lithium protactinium oxide Li7PaO6 in R3, spin polarization neglected
functional: DFT-r2SCAN
theoretical density: 4.31 g cm⁻³
cohesive energy: 4.95 eV per atom

iron indium oxide FeIn2O4 in I41/amd
functional: r2SCAN+U
theoretical density: 6.38 g cm⁻³
energy relative to competing phases: 36 meV per atom